r2SCAN+rVV10 predicts that cubic GeS (No. 225) (under an applied pressure of 2 GPa) has a lattice constant a of 5.318 Å, a density of 4.623 g/cm³, a mean distance to the nearest neighbour of 2.659 Å and a mean distance from the S site to its 6 nearest neighbours of 2.659 Å. In experiments on GeS (amorphous) at ambient pressure, the density is 3.31 g/cm³ (freshly precipitated powder).
DFT-LDA gives infinite-layer CuO2Sr (under an applied pressure of 8 GPa) a calculated band gap of 0.0 eV. As measured, CuO2Sr (phase not stated) at ambient pressure has an optical gap of 1.8 eV (charge-transfer gap).
DFT (PBEsol) predicts that Rb2Al2BiAsH2 (Pm) (-2.4% uniaxial strain along [010]) has an energy relative to the unstrained cell of 2.589 meV/atom and a uniaxial stress, positive in tension of -1.335 GPa.
DFT (PBEsol) predicts that cubic FePd (No. 221) (remark: not the ground state) has a volume of 14 Å³ per atom.
PET-OMat-S (machine-learned potential) gives rhombohedral CuS3Sn (No. 148) (remark: doubtful: it includes the strain energy of another functional's geometry) a formation energy of -0.2 eV per atom.
rVV10 predicts that orthorhombic Mo2Se8VZr (No. 25) has a density of states within about 0.4 eV of the Fermi level of 0.583 states/eV per atom, a spin polarisation near the Fermi level of -7.07 % and a largest spin moment on one atom of 0.582 μB.
DFT (r2SCAN) predicts that monoclinic Ag2BrClI4 (No. 6) has a mean distance from the Ag site to its 4 nearest neighbours of 2.737 Å.
DFT (PBEsol) predicts that tetragonal Au5NiSb (No. 123) (lattice fixed to that of Au5NiAs) (remark: doubtful) has a transverse speed of sound in a polycrystal of 1.470 km/s and an elastic Debye temperature of 191.9 K.